Computed values

At the PBEsol on HSE06 bands + spin-orbit coupling level, zinc-blende CdS (space group F-43m) (+0.5% uniaxial strain along [001]) shows a μn (directional avg., T = 300 K) of 416.6 cm²/Vs, an electron mobility parallel to the applied stress at 300 K of 418.7 cm²/Vs, a mean transverse electron mobility (⊥ to the loading axis, 300 K) of 415.5 cm²/Vs, a directionally averaged hole mobility at 300 K of 29.43 cm²/Vs, a 300 K mobility of holes in the loading direction of 28.74 cm²/Vs and a mean hole mobility transverse to the applied stress at 300 K of 29.77 cm²/Vs. In experiments on unstrained CdS (sphalerite, F-43m), the electron mobility is 20 cm²/(V s). In experiments on unstrained CdS (wurtzite, P63mc), the hole mobility is 50 cm²/(V s) (300 K).
At the PBEsol on HSE06 bands + spin-orbit coupling level, AlZnAsS (space group #160) shows a μn (directional avg., T = 300 K) of 565.3 cm²/Vs, an ab-plane electron mobility μe at T = 300 K of 528.9 cm²/Vs, an electron mobility along the c axis at 300 K of 638.0 cm²/Vs, an average in-plane electron mobility at 300 K (strain plane) of 528.9 cm²/Vs, an out-of-plane component of the electron mobility μn under in-plane strain (300 K) of 638.0 cm²/Vs and a directionally averaged hole mobility at 300 K of 133.6 cm²/Vs.
According to PBEsol on HSE06 bands + spin-orbit coupling, rhombohedral Al4C3 (space group R-3m) (-4.5% uniaxial strain along [1-100]) has a μn (directional avg., T = 300 K) of 209.7 cm²/Vs, an electron mobility parallel to the applied stress at 300 K of 121.1 cm²/Vs, a mean transverse electron mobility (⊥ to the loading axis, 300 K) of 254.0 cm²/Vs, a directionally averaged hole mobility at 300 K of 84.28 cm²/Vs, a 300 K mobility of holes in the loading direction of 185.3 cm²/Vs and a mean hole mobility transverse to the applied stress at 300 K of 33.78 cm²/Vs.
According to PBEsol on HSE06 bands + spin-orbit coupling, InGaAl2N4 (space group I-4) has a μn (directional avg., T = 300 K) of 796.8 cm²/Vs, an ab-plane electron mobility μe at T = 300 K of 830.8 cm²/Vs, an electron mobility along the c axis at 300 K of 728.7 cm²/Vs, an average in-plane electron mobility at 300 K (strain plane) of 830.8 cm²/Vs, an out-of-plane component of the electron mobility μn under in-plane strain (300 K) of 728.7 cm²/Vs and a directionally averaged hole mobility at 300 K of 25.38 cm²/Vs.